First-principles data

Q: What does r²SCAN give for intermetallic LuY4In3 (Cmcm, no. 63)?
A: The theoretical density is 6.27 g/cm3, the cohesive energy is 4.01 eV per atom and the total DOS at the Fermi energy is 1.167 per eV per atom.

Task: estimate the r²SCAN result for ScRuP (Pnma).
Answer: ΔEf -1.2 eV per atom

Task: estimate the phonons alone in PBEsol, at 300 K result for thorium nickel carbide (Th2NiC2) (I4/mmm, no. 139).
Answer: electron mean free path at 300 K 12.7 nm

Task: estimate the r²SCAN+rVV10 result for rubidium beryllium titanium oxide (Rb2BeTiO4) (Cm, no. 8).
Answer: ΔEf -2.7 eV per atom

Q: What does r²SCAN give for GaAlTe3 (Cc)?
A: The ΔEf is -0.5 eV per atom.

Task: estimate the r²SCAN, of the electrons alone, at long wavelengths result for rubidium potassium tungsten oxide (RbKWO4) (Cm, no. 8).
Answer: real part of the refractive index 1.593 and double refraction 0.007

Task: estimate the GGA-PBEsol result for zirconium cadmium telluride (Zr2CdTe) (Fm-3m, no. 225).
Answer: cell volume per atom 21 A^3/atom

Task: estimate the r²SCAN result for intermetallic ScRh2Al (Fm-3m, no. 225).
Answer: cell volume per atom 15 A^3/atom

Q: What does r²SCAN, of the electrons alone, at long wavelengths give for Li4ScTeBr5 (C2/m)?
A: The real part of the refractive index is 2.045 and the double refraction is 0.369.

Q: What does r²SCAN give for potassium lead fluoride (K2PbF6) (P-3m1, no. 164)?
A: The electronic dielectric constant is 2.22, the min. optical phonon freq. (Γ point) is -56 cm-1 and the max. Gamma-point phonon frequency (incl. LO/TO splitting) is 527 cm-1.

Task: estimate the r²SCAN+rVV10 result for R-Nb2O5 (C2/m).
Answer: computed electronic band gap 2.7 eV
Experiment gives Nb2O5 (phase not stated) a band gap of 3.48 eV.

Q: What does r²SCAN give for barium rhenium oxide (BaRe2O8) (I-4, no. 82)?
A: The elastic bulk modulus is 24 GPa, the shear modulus G is 11 GPa and the elastic modulus (E) is 29 GPa.